wz-CoO(0001) with 5.7 bridging OH nm⁻², as a model of the native oxide on cobalt, full inhibitor layer of 3-hexyne (bound by hexyne + H* → C6H11*), 1.40 nm² periodic slab, molecular surface concentration 2.8 nm⁻² | r2SCAN+rVV10 (remark: this layer may not form) | mean C-Co bond length to the surface 2.15 angstrom | mean C-O bond length to the surface 1.31 angstrom | average Bader partial charge of the largest surface-bound fragment of a molecule 0.61 e | change in the cell's dipole moment from the uninhibited surface (positive if its positive end points outward) 0.16 e Å